compound & space group & functional & result & lab value \\
\hline
Zr2NbAu & P42/mmc & LDA & V/N 18.7 Å3/atom & - \\
trigonal Pd₂Sb₂S₅ & P3̄m1 & r2SCAN & formation energy -0.21 eV/atom & - \\
hexagonal lutetium germanide (Lu₅Ge₃) & P6₃/mcm & r2SCAN & density 9.96 g cm⁻³; E_hull (compound itself excluded from the hull) -65 meV/atom; atomization energy per atom 5.03 eV/atom; D(EF) 0.43 per eV per atom & - \\
monoclinic KMoO₂N & Cm & r2SCAN & net magnetic moment μ 0.00 μB per atom & - \\
cubic rubidium perchlorate & - & r2SCAN & net magnetic moment μ 0.00 μB per atom & - \\
Hf3BN & R-3m & r2SCAN & D(EF) 0.64 per eV per atom & - \\
tetragonal potassium copper sulfide (KCu₄S₃) & P4/mmm & r2SCAN & electron-phonon resistivity at 300 K 82.5 μΩ·cm & resistivity = 244 μΩ cm (polycrystal, 298 K, conductivity, pressed pellet) \\
BaTi2O5 & C2 & r2SCAN & bulk modulus B 132 GPa & - \\
orthorhombic GaSnO(BO₃) & Pmc2₁ & r2SCAN+rVV10 & E_hull (compound itself excluded from the hull) 31 meV/atom & - \\
rhombohedral LaHCl & R3̄m & r2SCAN+rVV10 & V/N 22.2 Å3/atom & - \\
tetragonal calcium gold chloride (CaAu₂Cl₄) & I4/mcm & HSE06 & formation energy -1.22 eV/atom & - \\
LiWO3(OH)·H2O & P21 & r2SCAN+rVV10 & formation energy -1.76 eV/atom & - \\